| compound | space group | case | theory | remark | result |
|---|---|---|---|---|---|
| trivalent silicon center bonded to one Si and two O atoms near the interface in SiO₂-covered Si₀.₇₅Ge₀.₂₅(110) strained to match Si | - | 1.4 Å into the amorphous SiO2 from interface 1, total charge 0, reaction: Si• + HCl → Si-Cl + H | r2SCAN+rVV10 + transition-state theory with a kT/h prefactor | one path at one site in one model; not checked against measurements | log₁₀ of the forward reaction rate (s⁻¹) including zero-point energy at 125 °C 7.3; log₁₀ of the forward reaction rate (s⁻¹) including zero-point energy at 400 °C 9.8; decadic logarithm of the ZPVE-corrected rate constant of the reverse reaction in s⁻¹ at 125 °C 4.6; decadic logarithm of the ZPVE-corrected rate constant of the reverse reaction in s⁻¹ at 400 °C 8.3 |
| gas-phase reaction SiMe3(vinyl) → SiHMe3 + C2H2 | - | - | transition-state theory on ωB97M-V//PBE0-D3(BJ) | not checked against measurements | log10 k∞ (s⁻¹) at 200 °C -27.2; log10 k∞ (s⁻¹) at 300 °C -20.1; log10 k∞ (s⁻¹) at 400 °C -15.0 |
| α-cristobalite SiO2(101) with 4.9 single silanols per nm² | - | reaction O-AlMeCl* + H2O → O-AlCl(OH)* + CH4 (co-reactant's ligand exchange; following O-H* + AlMe2Cl → O-AlMeCl* + CH4; the grafted Al is bonded to one O and one OH of the surface), 1.63 nm² cell | transition-state theory on rev-vdW-DF2//r2SCAN+rVV10 | r2SCAN+rVV10 missed its lab check on barriers | log10[k(400 °C)/s⁻¹], starting from the adsorbed state 4.7 |
| clean (100) surface of silicon with p(2×2) ordering of buckled dimers | - | C atom (bonded to 3 H and S) of intact adsorbed MeSH, coverage 0.85 per nm² | PBEsol ΔSCF on r2SCAN+rVV10 geometries | its lab check passed, but had no case like this; at best metastable, as a reacted form is lower; less sure, as electrons probably drifted into a level that the hole pulls down | BE(C 1s) relative to E_vac of the surface prior to adsorption (single-line experimental calibration) 290.60 eV |
| cubic TiN | Fm3̄m | S bound to the Ti vacancy, S next to 2 N, including the vacancy's formation, S taken from H2S with release of H2, removed Ti referred to the pure element | DFT-r2SCAN | not checked against measurements | heat of solution without zero-point correction 8.50 eV; E_sol (with ZPE) 8.43 eV |
| extra Zn atom in low-density amorphous SiO₂ | - | charge 0, mean over cells | HSE06 on r2SCAN geometries | not checked against measurements; the glass is a bond-switching model | migration energy barrier to a distance of 10 Å, referenced to the lowest site 0.39 eV |
| gaseous IrH(PF3)4 | - | 10 Pa in 100 Pa of N2 | unimolecular rate theory on r2SCAN-D4//PBE0-D3(BJ) | the same calculation in ωB97M-V missed its lab check on main-group rates | decadic logarithm of the maximum total rate coefficient for single-step unimolecular decomposition in s⁻¹ at 100 °C -4.4; decadic logarithm of the maximum total rate coefficient for single-step unimolecular decomposition in s⁻¹ at 200 °C 0.8; decadic logarithm of the maximum total rate coefficient for single-step unimolecular decomposition in s⁻¹ at 300 °C 4.3; decadic logarithm of the maximum total rate coefficient for single-step unimolecular decomposition in s⁻¹ at 400 °C 6.2; temperature at which the upper bound on the total single-step unimolecular decomposition rate constant reaches 0.01 s⁻¹ 140 °C |
| amorphous In-Ga-Zn oxide (In:Ga:Zn = 5:1:6) | - | O atom (bonded to 3 In and 1 Zn; 2.90 Å from the defect) at interstitial H (charge +1; as a hydroxyl; nearest metals In at 2.5 Å, In at 2.7 Å, In at 2.7 Å, Zn at 2.8 Å and Zn at 3.0 Å) | DFT-r2SCAN | such values missed their lab check; a learned potential made the glass | ¹⁷O quadrupole coupling C_Q (eQV_zz/h) 3.17 MHz; quadrupolar asymmetry 0.53 |
| amorphous In-Ga-Zn-O (In:Ga:Zn = 2:3:1) | - | H atom (of a hydroxyl; nearest O at 0.979 and 1.96 Å; its O has Ga at 1.91 Å (which has 5 O), In at 2.16 Å (6 O)) at interstitial H (charge +1; as a hydroxyl; nearest metals Ga at 2.4 Å, Ga at 2.7 Å, In at 2.7 Å, Zn at 2.8 Å and Ga at 2.9 Å) | HSE06 on r2SCAN geometries | such values missed their lab check, which had only other elements; a learned potential made the glass | C_Q(²H) 0.253 MHz; quadrupolar asymmetry 0.09 |
| cubic Li₂AgSn | F4̄3m | - | r2SCAN + SOC | not checked against measurements | areal ballistic conductance for transport normal to the (001) plane 0.600 ×10¹⁵ S/m²; areal ballistic conductance for transport normal to the (110) plane 0.601 ×10¹⁵ S/m²; areal ballistic conductance for transport normal to the (111) plane 0.617 ×10¹⁵ S/m²; ballistic conductance per area, mean over all planes 0.606 ×10¹⁵ S/m² |
| TMA on the clean Pt(111) surface | - | coverage 0.94 per nm², intact | vdW-DF2 | the same calculation in r2SCAN+rVV10 missed its lab check; counts from the monomer, though the vapour can be largely dimers; at best metastable, as a reacted form is lower in r2SCAN+rVV10 | adsorption energy, defined as E(adsorbate/surface) − E(surface) − E(free adsorbate) -0.60 eV |
| gas-phase reaction Si(CH3)3(OCH(CH2N(CH3)2)(CH3)) → CH3N(CH3)CH2C(CH3)O + SiH(CH3)3 | - | - | ωB97M(2)//PBE0-D3(BJ) | the same calculation in ωB97M-V missed its lab check on main-group barriers | activation enthalpy ΔH‡ at 298 K, one step 290.4 kJ/mol |